Computed values

Calculations on the V_Al× defect (site 1 of 6) in monoclinic Al6AsSb5 in No. 8 (48 atoms per supercell) with r2SCAN yield an average outward displacement of the defect's nearest neighbors of -0.272 angstrom and a max. displacement of host atoms of 0.313 angstrom.
With rev-vdW-DF2, we obtain for the Se_i× defect in triclinic ordered PtS0.25Se1.25Te0.5 in No. 1 (supercell size: 24 atoms, reference: pure elements) (remark: doubtful: it includes the strain energy of another functional's geometry) a formation energy E_f of 2.50 eV.
With LDA, we obtain for monoclinic ordered Li2Si0.5Ge0.5S3 in No. 8 an enthalpy of mixing ΔH_mix from the Imm2 end members Li2GeS3 and Li2SiS3 of -0.878 meV per atom.
With r²SCAN+SOC, we obtain for the As_P defect in tetragonal ordered HgSn0.5Si0.5P2 in No. 82 (1-in-16 replacement) a calculated width of the largest electronic gap close to EF of 0.699 eV and a calculated energy gap between occupied and unoccupied states of 0.699 eV.
With PBEsol, we obtain for Ti5Ru6Sb in Immm a bulk modulus B of 234 GPa.
Calculations on the Ti_Ta defect in tetragonal AlCoIrTa in No. 99 (1-in-8 replacement) with TM (remark: doubtful: it includes the strain energy of another functional's geometry) yield a substitution energy E_sub of -0.24 eV.
With PET-OMat-S (machine-learned potential), we obtain for orthorhombic Pd3Co3Fe in No. 44 a Voigt–Reuss–Hill shear modulus of 63.56 GPa, an E_VRH of 168.1 GPa, a Poisson's ratio (Voigt–Reuss–Hill average) of 0.323, a longitudinal sound velocity vl (polycrystalline) of 4.928 km/s, a polycrystalline transverse sound velocity of 2.522 km/s and an elastic-constant Debye temperature TD of 356.8 K.
Calculations on the (0001) facet of rhombohedral ZnMg4Ca2 in No. 166 (22.2 Å thick film) with HSE06 (remark: doubtful: it includes the strain energy of another functional's geometry) yield a surface energy σ of 0.61 J m-2.
With PBEsol, we obtain for orthorhombic Pd2Sc2Ge3 in No. 63 an elastic-constant Debye temperature TD of 361.1 K.
Calculations on WTiSiGe3 in C2 with LDA (VWN) yield a density of electronic states g(E) within roughly 0.4 eV on either side of the Fermi level of 0.406 states/eV per atom.
Calculations on Sb substituting for Sn (6-fold site) in YV6Sn6 in P6/mmm (1 in 18) with vdW-DF2 (remark: doubtful: it includes the strain energy of another functional's geometry) yield a substitution energy E_sub of -0.09 eV.
Calculations on the (100) facet of tetragonal tungsten monoboride (6.2 Å thick film) with r²SCAN+SOC (remark: doubtful: it includes the strain energy of another functional's geometry) yield a surface energy σ of 3.72 J m-2.